Computed values

## Ir2RhNi (I-4m2)
HSE06 results
remark: without LO-TO splitting
highest-frequency Γ mode without LO–TO splitting: 252 1/cm

## trigonal SrSnWO6 (P312, trigonal)
vdW-DF2 results
remark: without LO-TO splitting
highest-frequency Γ mode without LO–TO splitting: 715 1/cm